crystal & system & method & remark & result \\
\hline
the reaction Al(acac)I2* → Al(acac)I* + I* on Al/Rh-terminated RhAl(110) & acac: acetylacetonate & r2SCAN+rVV10//rev-vdW-DF2 & the same calculation in rev-vdW-DF2 missed its lab check; the barrier may be too low, as DFT didn't follow the whole path & E$_{TS}$ − E(gas-phase reactant) -3.25 eV \\
SiClI$_3$* → SiClI$_2$* + I* on the Si-terminated NiSi$_2$(111) surface & - & RPBE//rev-vdW-DF2 & - & E$_{TS}$ − E(gas-phase reactant) 0.72 eV \\
reaction Ir(EtCp)(cod)* → Ir(cod)* + (EtCp)* on Ir(111) precovered with 3.7 NH per nm² & 1.61 nm² cell, cod: 1,5-cyclooctadiene & rev-vdW-DF2 & this method missed its lab check on clean surfaces' barriers; the search may have missed a lower arrangement of the layer; any barrier to entering the layer is left out; the saddle is mainly another motion than the bond's breaking & E$_{TS}$ − E(gas-phase reactant) 0.29 eV \\
MoO$_2$Cl$_2$* → MoO$_2$Cl* + Cl* on Mo(110) precovered with 5.3 H/nm² & lateral cell area: 1.12 nm² & r2SCAN+rVV10//rev-vdW-DF2 & the same calculation in rev-vdW-DF2 missed its lab check on clean surfaces' barriers & E$_{TS}$ − E(gas-phase reactant) -5.01 eV; E$_{TS}$(covered) − E$_{TS}$(clean), both relative to the gas phase 0.04 eV \\
bond-breaking step CH$_3$CH(CH$_3$)OH* → CH$_3$C(CH$_3$)OH* + hydrogen adatom on rhodium (111) with a preadsorbed CO density of 9.9 nm⁻² & lateral cell area: 1.01 nm² & rev-vdW-DF2 & this method missed its lab check on clean surfaces' barriers; the barrier may be too low, as DFT didn't follow the whole path; any barrier to entering the layer is left out & E$_{TS}$ − E(gas-phase reactant) -0.08 eV \\
reaction AlCl* → Al* + Cl* on Al/Ni-terminated NiAl(110) precovered with 10.7 O per nm² & lateral cell area: 0.94 nm² & rev-vdW-DF2 & this method missed its lab check on clean surfaces' barriers; the surface itself rearranges; any barrier to entering the layer is left out; only an estimate, as no saddle converged; the top lies below the separated reactants or products & E$_{TS}$ − E(gas-phase reactant) -2.75 eV \\
SiCl$_3$OCH$_3$* → SiCl$_2$OCH$_3$* + Cl* on the Si-terminated TaSi$_2$(10$\bar{1}$2) surface & - & RPBE//rev-vdW-DF2 & - & E$_{TS}$ − E(gas-phase reactant) 1.03 eV \\
reaction Ru(cymene)(chd)* → Ru(chd)* + cymene* on Ru(0001) precovered with 10.1 H per nm² & 1.59 nm² cell, chd: 1,3-cyclohexadiene, cymene: p-cymene & r2SCAN+rVV10//rev-vdW-DF2 & the same calculation in rev-vdW-DF2 missed its lab check on clean surfaces' barriers; the search may have missed a lower arrangement of the layer; the path may rise further; any barrier to entering the layer is left out; only an estimate, as no saddle converged & E$_{TS}$ − E(gas-phase reactant) -0.88 eV \\